First-principles data

Calculations on TiCrNb16 [C2/m] with mBEEF yield a DOS near EF (about ±0.4 eV) of 1.369 states/eV per atom.
With DFT (PBEsol), we obtain for Fe3Co2Ni7 [C2] (-1% biaxial strain in the (001) plane) a DOS near EF (about ±0.4 eV) of 0.849 states/eV per atom, a spin polarization near the Fermi level of -45.20 %, a maximum spin magnetic moment on a single atom of 2.719 Bohr magnetons, a strain energy Es of 3.111 meV/atom and an avg. in-plane stress (+ = tension) of -5.097 GPa.
With DFT (PBEsol), we obtain for HfTa3Nb3C7 [R3m] (2.5 GPa) a DOS near EF (about ±0.4 eV) of 0.310 states/eV per atom.
Calculations on RuWMoO8 [Cm] (+1.5% biaxial strain parallel to (100)) with mTASK yield a DOS near EF (about ±0.4 eV) of 0.187 states/eV per atom.